## NiCuS4 (space group C2/c), sheet, 2 layers
TM results
calculated band gap: 0.00 eV

## Au5GeZn4 (space group P4/mmm), (101) face, 9.4 Å film
hybrid DFT (HSE06) results
calculated band gap: 0.00 eV

## IrRu (space group I41/amd)
MS-PBEl results
calculated band gap: 0.00 eV

## CuKMgSe2 (space group P2/c)
hybrid DFT (HSE06) results
calculated band gap: 3.27 eV

## CMg2NTi4 (space group P-3m1)
hybrid DFT (HSE06) results
calculated band gap: 0.00 eV

## PdS6Ti2 (space group P-1), sheet, 2 layers
HSE06+D3 results
calculated band gap: 1.06 eV

## CoLa6Rh (space group R-3), (10-10) face, 9.7 Å film
DFT (PBEsol) results
calculated band gap: 0.00 eV

## CuPt2 (space group Pnma), (100) face, 7.6 Å film
hybrid DFT (HSE06) results
calculated band gap: 0.00 eV

## Pd2Y3 (space group P4/mbm)
HISS results
calculated band gap: 0.00 eV

## ordered Zn0.5Mg0.25Cd0.25S0.75Se0.25 (space group Pm)
WC results
calculated band gap: 1.61 eV

## ordered Ga0.2Al0.8As0.2Sb0.8 (space group Imm2), (010) face, 10.7 Å film
DFT (r2SCAN) results
calculated band gap: 0.96 eV

## Ca2Mn2VO8 (space group C2)
hybrid DFT (HSE06) results
calculated band gap: 2.60 eV